Calculated properties

CaTi4O9 (P4/n), at T = 600 K by r²SCAN => cubic anharmonicity of the forces at classical thermal amplitudes as a percentage of the harmonic term 21, percentage share of four-phonon interactions in the scattering of heat-conducting phonons 11, 100 × κC/(κP + κC) 27
Mg3MnO4 (Pmmm), at T = 300 K by r2SCAN+U => cubic anharmonicity of the forces at classical thermal amplitudes as a percentage of the harmonic term 14, percentage share of four-phonon interactions in the scattering of heat-conducting phonons 7, 100 × κC/(κP + κC) 2
AuGeS (Pmn21), at T = 600 K by r²SCAN => cubic anharmonicity of the forces at classical thermal amplitudes as a percentage of the harmonic term 30, percentage share of four-phonon interactions in the scattering of heat-conducting phonons 16, 100 × κC/(κP + κC) 8
InAl2N3 (Cmc21), at T = 300 K by r²SCAN => cubic anharmonicity of the forces at classical thermal amplitudes as a percentage of the harmonic term 13, percentage share of four-phonon interactions in the scattering of heat-conducting phonons 3, 100 × κC/(κP + κC) 0.00
Ca2Sn3O8 (C2/m), at 600 K by r²SCAN => cubic anharmonicity of the forces at classical thermal amplitudes as a percentage of the harmonic term 21, percentage share of four-phonon interactions in the scattering of heat-conducting phonons 6, 100 × κC/(κP + κC) 9
CaZn2N2 (P-3m1), at T = 300 K by r²SCAN => cubic anharmonicity of the forces at classical thermal amplitudes as a percentage of the harmonic term 19, percentage share of four-phonon interactions in the scattering of heat-conducting phonons 7, 100 × κC/(κP + κC) 3
ZnPtO3 (R-3), at T = 300 K by r²SCAN => cubic anharmonicity of the forces at classical thermal amplitudes as a percentage of the harmonic term 13, percentage share of four-phonon interactions in the scattering of heat-conducting phonons 10, 100 × κC/(κP + κC) 2
SrMg2MoN4 (Pmn21), at T = 300 K by r²SCAN => cubic anharmonicity of the forces at classical thermal amplitudes as a percentage of the harmonic term 15, percentage share of four-phonon interactions in the scattering of heat-conducting phonons 3, 100 × κC/(κP + κC) 3